LaY₂Al₉ (C2/m), neutral Y-on-Al antisite defect (Y_Al) (site 1 of 3), 36-atom cell, from the pure elements | PBEsol | E_form 1.72 eV
La₄Cu₂O (I4/mmm), neutral O vacancy (V_O), 35-atom cell | PBEsol | N(E) within ~0.4 eV of E_F 0.912 states/eV per atom